Simulation summary

Crystal  Space group  System  Functional  Remark  Result
GeMg4O8Si  F-43m, no. 216  (001) plane strained biaxially by +1.5%  DFT (PBEsol)  -  energy relative to the unstrained cell 4.095 meV/atom; mean in-plane stress, positive in tension 4.609 GPa
CuNbO3  C2/m, no. 12  ε_[100] = +1.5%, uniaxial  DFT (PBEsol)  -  energy relative to the unstrained cell 0.476 meV/atom; uniaxial stress, positive in tension 1.054 GPa
CaMgCo4  F-43m  +0.75% uniaxial strain along [001]  DFT (PBEsol)  -  energy relative to the unstrained cell 0.220 meV/atom; uniaxial stress, positive in tension 0.734 GPa
Li3N  P6/mmm, no. 191  (0001) plane strained biaxially by -1%  PET-OMAD-S (machine-learned potential)  -  energy relative to the unstrained cell 1.081 meV/atom; mean in-plane stress, positive in tension -1.662 GPa
CrSn2  P6222  +1.5% biaxial strain in the (0001) plane  r2SCAN meta-GGA  doubtful  energy relative to the unstrained cell 3.504 meV/atom; mean in-plane stress, positive in tension 1.568 GPa
Heusler Co2GeMn  -  (001) plane strained biaxially by +1.5%  PET-OMat-S (machine-learned potential)  -  energy relative to the unstrained cell 3.824 meV/atom; mean in-plane stress, positive in tension 3.547 GPa
scheelite GeO4Zr  -  +4.5% [100]/[001] shear strain  DFT (PBEsol)  -  energy relative to the unstrained cell 4.951 meV/atom; shear stress 3.365 GPa
Cu4P3S4  P-1  -0.8% biaxial strain in the (001) plane  MACE-MPA-0 (machine-learned potential)  -  energy relative to the unstrained cell 0.434 meV/atom; mean in-plane stress, positive in tension -0.473 GPa
BiNb2S6  C2/m, no. 12  (001)-plane biaxial strain: -1.5%, cell clamped out of plane  PET-MAD-S 1.6 (machine-learned potential)  -  energy relative to the unstrained cell 5.939 meV/atom; mean in-plane stress, positive in tension -2.764 GPa
SeZn  P6_3mc, no. 186  ε_[11-20] = -1.6%, uniaxial  DFT (PBEsol)  -  energy relative to the unstrained cell 1.456 meV/atom; uniaxial stress, positive in tension -1.289 GPa
Ag2Cl6Sn  R-3, no. 148  (0001) plane strained biaxially by -3%  r2SCAN+D3(BJ)  -  energy relative to the unstrained cell 9.903 meV/atom; mean in-plane stress, positive in tension -2.179 GPa
stannite Cu2HgSnSe4  I-42m  +1.2% biaxial strain in the (001) plane  r2SCAN meta-GGA  -  energy relative to the unstrained cell 1.204 meV/atom; mean in-plane stress, positive in tension 0.705 GPa
Sb4SiTe7  P-3m1, no. 164  (0001) plane strained biaxially by -2.4%  rev-vdW-DF2  -  energy relative to the unstrained cell 8.555 meV/atom; mean in-plane stress, positive in tension -1.870 GPa
Cd3S6Te2Zn5  P3m1, no. 156  (0001) plane strained biaxially by -1.6%  SevenNet-0+D3(BJ) (machine-learned potential)  -  energy relative to the unstrained cell 3.802 meV/atom; mean in-plane stress, positive in tension -1.637 GPa
corundum-type In2O3  R-3c, no. 167  +1.5% [0001]/[1-100] shear strain  r2SCAN meta-GGA  -  energy relative to the unstrained cell 0.649 meV/atom; shear stress 0.991 GPa
K3AsP2  C2/c  +1.6% uniaxial strain along [100]  PET-MAD-S 1.6 (machine-learned potential)  -  energy relative to the unstrained cell 0.353 meV/atom; uniaxial stress, positive in tension 0.202 GPa
ordered Hg0.6Zn0.4S  R3m, no. 160  (11-20) plane strained biaxially by +1%  optPBE-vdW  -  energy relative to the unstrained cell 1.223 meV/atom; mean in-plane stress, positive in tension 0.887 GPa
Ag2AlZn5  Pbam, no. 55  (010) plane strained biaxially by +3%  DFT (PBEsol)  doubtful  energy relative to the unstrained cell 9.193 meV/atom
tetragonal scheelite BiO4V  -  (001) plane strained biaxially by +1.6%  SevenNet-l3i5 (machine-learned potential)  -  energy relative to the unstrained cell 3.803 meV/atom; mean in-plane stress, positive in tension 2.829 GPa
Hg7Se5Te2  R3m, no. 160  (0001) plane strained biaxially by +1.5%  r2SCAN meta-GGA  -  energy relative to the unstrained cell 3.293 meV/atom; mean in-plane stress, positive in tension 1.126 GPa
Pb2Hf7O16  R-3  +1.8% shear strain between [1-100] and [0001]  DFT (PBEsol)  -  energy relative to the unstrained cell 1.203 meV/atom; shear stress 1.710 GPa
C3Ge2Sn5  P3m1, no. 156  +1.12% [1-100]/[11-20] shear strain  PET-OMAD-S (machine-learned potential)  -  energy relative to the unstrained cell 0.282 meV/atom; shear stress 0.372 GPa
FePdS2  P-6m2, no. 187  ε_[0001] = -2%, uniaxial  DFT-LDA  doubtful  energy relative to the unstrained cell 8.134 meV/atom; uniaxial stress, positive in tension -9.458 GPa
D019 Co3Mo  -  ε_[1-100] = -2%, uniaxial  SevenNet-0 (machine-learned potential)  -  energy relative to the unstrained cell 3.144 meV/atom; uniaxial stress, positive in tension -4.324 GPa